- tetragonal ordered K₀.₅Rb₀.₅MgBi (space group P4mm): DFT (LDA) mh* (harmonic average over directions) 0.402 mₑ
- tetragonal ZrSn₂GeO₈ (space group I-4): PBEsol0 (remark: doubtful: the cell is unstable against strain in DFT) c11 326.9 GPa, c12 269.1 GPa, c13 145.9 GPa, c33 320.5 GPa, c44 27.05 GPa
- tetragonal Cs₄Cu₃AgPo₄ (space group I-42m): SCAN+rVV10 (remark: doubtful: it includes the strain energy of another functional's geometry) formation energy referenced to the P4/nmm phases of CsAgPo and CsCuPo 6.178 meV per atom
- HfAlSe (space group P4/nmm), on the lattice of HfGaSe: SCAN density of electronic states g(E) within roughly 0.2 eV on either side of the Fermi level 0.399 states/eV per atom